r2SCAN+D3(BJ) predicts that TaWSn$_2$S$_8$ (space group P3m1) (at the lattice parameters of TaWV$_2$S$_8$) has a mean nearest-neighbour distance of 2.456 angstrom and a Sn-site bond length averaged over the 6 nearest neighbours of 2.489 angstrom.
PBEsol predicts that Ag2CdCl4 (space group C2/m) (on the lattice of K2CdCl4) has a mean nearest-neighbour distance of 2.593 angstrom and an Ag-site bond length averaged over the 7 nearest neighbours of 2.784 angstrom.
r2SCAN predicts that Nb$_6$Co$_7$ (space group R$\bar{3}$m) (at the lattice parameters of Nb$_6$Pd$_7$) has a mean nearest-neighbour distance of 2.674 angstrom and a mean distance between the Co site and its first-shell neighbors of 2.773 angstrom.
r2SCAN gives a two-dimensional (2D) nanosheet of zirconium(IV) selenide (at the lattice parameters of ZrS$_2$) a mean nearest-neighbour distance of 2.673 angstrom, a thickness between the outermost atoms of 3.226 angstrom and a Se-site bond length averaged over the 3 nearest neighbours of 2.673 angstrom.
r2SCAN gives ordered HgS$_{0.6}$Se$_{0.4}$ (space group Cm) (uniaxial strain ∥ [010]: +2.4%, transverse dimensions constant) a mean nearest-neighbour distance of 2.609 angstrom, a minimum first-shell distance around Hg of 2.583 angstrom and a maximum first-shell Hg–neighbour separation r$_{max}$ of 2.699 angstrom.
r2SCAN+D3(BJ) gives molybdenum(IV) sulfide (space group P6$_3$mc) (at the lattice parameters of VS$_2$) a mean nearest-neighbour distance of 2.407 angstrom and a Mo-site bond length averaged over the 6 nearest neighbours of 2.408 angstrom.
r2SCAN predicts that Nb4W5 (space group I4/mmm) (+3.6% uniaxial strain along [110], other dimensions held) has a mean nearest-neighbour distance of 2.761 angstrom, a minimum first-shell distance around Nb of 2.751 angstrom and a maximum first-shell Nb–neighbour separation r$_{max}$ of 3.412 angstrom.
r2SCAN predicts that In$_4$N$_3$P (space group Cm) (+2.4% (001) biaxial strain, out-of-plane dimension fixed) has a mean nearest-neighbour distance of 2.251 angstrom, a minimum first-shell distance around P of 2.470 angstrom and a maximum first-shell P–neighbour separation r$_{max}$ of 2.516 angstrom.
r2SCAN gives CuAg$_7$ (space group Fm$\bar{3}$m) (+2% (100) biaxial strain, out-of-plane dimension fixed) a mean nearest-neighbour distance of 2.866 angstrom, a minimum first-shell distance around Ag of 2.866 angstrom and a maximum first-shell Ag–neighbour separation r$_{max}$ of 2.923 angstrom.
r2SCAN gives V3PtB4 (space group Pmmm) (+3% biaxial strain in the (001) plane, other dimensions held) a mean nearest-neighbour distance of 2.021 angstrom, a minimum first-shell distance around Pt of 2.276 angstrom and a maximum first-shell Pt–neighbour separation r$_{max}$ of 2.276 angstrom.
r2SCAN gives Ba5ZnCd5 (space group Amm2) (+2% biaxial strain in the (001) plane, other dimensions held) a mean nearest-neighbour distance of 3.302 angstrom, a minimum first-shell distance around Zn of 2.850 angstrom and a maximum first-shell Zn–neighbour separation r$_{max}$ of 2.852 angstrom.
r2SCAN gives triclinic copper(II) tungstate (+2.4% (001) biaxial strain, out-of-plane dimension fixed) a mean nearest-neighbour distance of 1.870 angstrom, a minimum first-shell distance around W of 1.792 angstrom and a maximum first-shell W–neighbour separation r$_{max}$ of 2.202 angstrom.
r2SCAN+D3(BJ) predicts that Pt3SSe5 (space group P31m) (+1.5% uniaxial strain along [11-20], other dimensions held) has a mean nearest-neighbour distance of 2.471 angstrom, a minimum first-shell distance around S of 2.418 angstrom and a maximum first-shell S–neighbour separation r$_{max}$ of 2.428 angstrom.
r2SCAN predicts that Zr$_3$Co$_2$Cu (space group P4/mmm) (+1% (001) biaxial strain, out-of-plane dimension fixed) has a mean nearest-neighbour distance of 2.772 angstrom, a minimum first-shell distance around Co of 2.757 angstrom and a maximum first-shell Co–neighbour separation r$_{max}$ of 3.232 angstrom.
r2SCAN predicts that NiPtGe$_2$ (space group P2$_1$/m) (at the lattice parameters of CoNiGe$_2$) has a mean nearest-neighbour distance of 2.375 angstrom and a Pt-site bond length averaged over the 6 nearest neighbours of 2.482 angstrom.
HSE06 predicts that La$_5$AgS$_8$ (space group I$\bar{4}$) (+1.6% (100) biaxial strain, out-of-plane dimension fixed) has a mean nearest-neighbour distance of 2.868 angstrom, a minimum first-shell distance around La of 2.877 angstrom and a maximum first-shell La–neighbour separation r$_{max}$ of 3.281 angstrom.
PBEsol predicts that MnNi$_5$ (space group P$\bar{6}$2m) (-2.25% (0001) biaxial strain, out-of-plane dimension fixed) has a mean nearest-neighbour distance of 2.408 angstrom, a minimum first-shell distance around Ni of 2.398 angstrom and a maximum first-shell Ni–neighbour separation r$_{max}$ of 2.462 angstrom.
r2SCAN gives Ti$_2$Ta$_5$ (space group I4/mmm) (-3.6% (100) biaxial strain, out-of-plane dimension fixed) a mean nearest-neighbour distance of 2.775 angstrom, a minimum first-shell distance around Ti of 2.755 angstrom and a maximum first-shell Ti–neighbour separation r$_{max}$ of 3.313 angstrom.
r2SCAN gives Tl$_2$PbGe$_2$Te$_4$ (space group C2/m) (at the lattice parameters of Cs$_2$PbGe$_2$Te$_4$) a mean nearest-neighbour distance of 2.917 angstrom and a Tl-site bond length averaged over the 14 nearest neighbours of 4.109 angstrom.
r2SCAN gives Cs2FeBrF6 (space group I4/mmm) (+2.4% uniaxial strain along [110], other dimensions held) a mean nearest-neighbour distance of 2.195 angstrom, a minimum first-shell distance around Cs of 3.266 angstrom and a maximum first-shell Cs–neighbour separation r$_{max}$ of 3.559 angstrom.
PBEsol predicts that Cd2SeTe (space group R3m) (on the lattice of Hg2SeTe) has a mean nearest-neighbour distance of 2.712 angstrom and a Cd-site bond length averaged over the 4 nearest neighbours of 2.745 angstrom.
r2SCAN predicts that SrAg$_2$GeS$_2$Se$_2$ (space group P1) (-3% (010) biaxial strain, out-of-plane dimension fixed) has a mean nearest-neighbour distance of 2.417 angstrom and a minimum first-shell distance around S of 2.207 angstrom.
r2SCAN predicts that Ba$_2$YZrO$_6$ (space group C2/m) (+2.25% (010) biaxial strain, out-of-plane dimension fixed) has a mean nearest-neighbour distance of 2.278 angstrom, a minimum first-shell distance around Zr of 2.114 angstrom and a maximum first-shell Zr–neighbour separation r$_{max}$ of 2.133 angstrom.
PBEsol predicts that Zr$_3$Co$_3$Zn$_2$Hg (space group Amm2) (-4.5% (001) biaxial strain, out-of-plane dimension fixed) has a mean nearest-neighbour distance of 2.471 angstrom, a minimum first-shell distance around Zr of 2.545 angstrom and a maximum first-shell Zr–neighbour separation r$_{max}$ of 3.025 angstrom.
r2SCAN gives AuCd-type NbPt (shear strain of +4.5% between the [001] and [100] directions) a mean nearest-neighbour distance of 2.781 angstrom, a minimum first-shell distance around Pt of 2.781 angstrom and a maximum first-shell Pt–neighbour separation r$_{max}$ of 2.958 angstrom.
r2SCAN+rVV10 gives MoZrSeTe$_3$ (space group P3m1) (shear strain of +1.5% between the [11$\bar{2}$0] and [0001] directions) a mean nearest-neighbour distance of 2.743 angstrom, a minimum first-shell distance around Se of 2.658 angstrom and a maximum first-shell Se–neighbour separation r$_{max}$ of 2.671 angstrom.
r2SCAN predicts that SnCd$_4$Se$_4$Te (space group R3m) (+2.4% (0001) biaxial strain, out-of-plane dimension fixed) has a mean nearest-neighbour distance of 2.926 angstrom, a minimum first-shell distance around Se of 2.866 angstrom and a maximum first-shell Se–neighbour separation r$_{max}$ of 3.021 angstrom.
PBEsol gives HoIn$_2$O$_4$Cl (space group P4/mmm) (at the lattice parameters of HoBi$_2$O$_4$Cl) a mean nearest-neighbour distance of 2.308 angstrom and an In-site bond length averaged over the 4 nearest neighbours of 2.102 angstrom.
HSE06 gives SrTlO$_6$I (space group P312) (uniaxial strain ∥ [1$\bar{1}$00]: -3%, transverse dimensions constant) a mean nearest-neighbour distance of 1.975 angstrom, a minimum first-shell distance around I of 1.863 angstrom and a maximum first-shell I–neighbour separation r$_{max}$ of 1.872 angstrom.
r2SCAN predicts that Al$_3$Sb$_2$Se (space group Immm) (at the lattice parameters of Sc$_3$Sb$_2$Se) has a mean nearest-neighbour distance of 2.827 angstrom and an Al-site bond length averaged over the 6 nearest neighbours of 2.876 angstrom.
r2SCAN predicts that MgLu$_3$Rh$_3$Zn$_2$ (space group Amm2) (at the lattice parameters of MgY$_3$Rh$_3$Zn$_2$) has a mean nearest-neighbour distance of 2.723 angstrom and a Lu-site bond length averaged over the 11 nearest neighbours of 3.073 angstrom.
r2SCAN gives SnSi$_5$ (space group P2/c) (at the lattice parameters of GeSi$_5$) a mean nearest-neighbour distance of 2.336 angstrom and a Sn-site bond length averaged over the 4 nearest neighbours of 2.497 angstrom.